Calculated properties

Within PBEsol, Cu2 Hg1 Zn1 in Pmmm, orthorhombic (remark: without LO-TO splitting) is found to have a highest Γ-point phonon frequency of 202 cm^-1. Within PBE, Ni1 Pt1 V1 in Imm2, orthorhombic (remark: without LO-TO splitting) is found to have a highest Γ-point phonon frequency of 241 cm^-1. Within PET-OMat-S (machine-learned potential), Cd2 Ni3 Sn2 in C2/m, monoclinic (remark: without LO-TO splitting) is found to have a highest Γ-point phonon frequency of 221 cm^-1. Within PBEsol, C1 N2 Zr3 in P-3m1, trigonal (remark: without LO-TO splitting) is found to have a highest Γ-point phonon frequency of 586 cm^-1. Within MACE-MPA-0 (machine-learned potential), Ni3 Pd1 in Pmmm, orthorhombic (remark: without LO-TO splitting) is found to have a highest Γ-point phonon frequency of 243 cm^-1. S8 Sn2 Ti1 Zr1 in P2, monoclinic was studied in MACE-MPA-0+D3(BJ) (machine-learned potential) (remark: without LO-TO splitting), where its highest Γ-point phonon frequency equals 330 cm^-1. Within PBE, C1 Cr1 Mo1 N1 in P3m1, trigonal (remark: doubtful; without LO-TO splitting) is found to have a highest Γ-point phonon frequency of 688 cm^-1. Within EAM (force field), Ag1 Al3 Cu1 in P3m1, trigonal (remark: without LO-TO splitting) is found to have a highest Γ-point phonon frequency of 288 cm^-1. Bi2 Sb2 Se3 Te3 in Pm, monoclinic was studied in PET-MAD-S 1.6+D3(BJ) (machine-learned potential) (remark: without LO-TO splitting), where its highest Γ-point phonon frequency equals 184 cm^-1. Within MACE-MPA-0 (machine-learned potential), As1 P1 Ru1 in Pmn21, orthorhombic (remark: without LO-TO splitting) is found to have a highest Γ-point phonon frequency of 363 cm^-1. Within PET-MAD-S 1.6 (machine-learned potential), Na1 Nb1 S1 Se1 in P-6m2, hexagonal (remark: without LO-TO splitting) is found to have a highest Γ-point phonon frequency of 391 cm^-1. Ni2 Ru1 Si6 in I4/mmm, tetragonal was studied in PET-OMat-S (machine-learned potential) (remark: without LO-TO splitting), where its highest Γ-point phonon frequency equals 366 cm^-1. C2 Nb1 Sc1 in R-3m, rhombohedral was studied in PET-OMAD-S (machine-learned potential) (remark: without LO-TO splitting), where its highest Γ-point phonon frequency equals 688 cm^-1. Within PBEsol, As1 Ni1 P1 in Pca21, orthorhombic (remark: without LO-TO splitting) is found to have a highest Γ-point phonon frequency of 382 cm^-1. Within PET-OMat-S (machine-learned potential), Br1 I2 Na3 in P-6m2, hexagonal (remark: without LO-TO splitting) is found to have a highest Γ-point phonon frequency of 188 cm^-1. Ta1 W3 in Cmmm, orthorhombic was studied in PET-OMat-S (machine-learned potential) (remark: without LO-TO splitting), where its highest Γ-point phonon frequency equals 206 cm^-1.